DFT results

PET-OMAD-S (machine-learned potential) predicts that a neutral Se vacancy (site 2 of 4) in WVS2Se2 [P1] (24-atom cell, from the pure elements) (remark: doubtful: it includes the strain energy of another functional's geometry) has an E_form of 3.1 eV.
HISS gives a neutral H interstitial defect in Ge4Si11C [Cm] (32-atom cell) an average DOS within approximately ±0.4 eV of the Fermi level of 0.064 states/eV per atom.
r²SCAN+rVV10 gives TaZr2Se6 [R-3] an average DOS within approximately ±0.4 eV of the Fermi level of 0.386 states/eV per atom.
PBEsol predicts that AuNb3Ta2 [Cmmm] has a mean atomic volume of 17 A^3/atom.
r2SCAN predicts that AlRu3IrTa3 [I4mm] has a theoretical bandgap energy of 0.0 eV.
r2SCAN predicts that the (100) face of Al3In2P2As3 [C2] (18.2 Å film) has an ionization potential (IP) of 4.9 eV.
HSE12 gives Sb replacing Si in Hf3Si2 [P4/mbm] (1 in 12) an average DOS within approximately ±0.4 eV of the Fermi level of 0.426 states/eV per atom.
r2SCAN gives the (010) face of SnPb2S3 [Imm2] (8.8 Å film) a CBM depth below vacuum of 3.2 eV.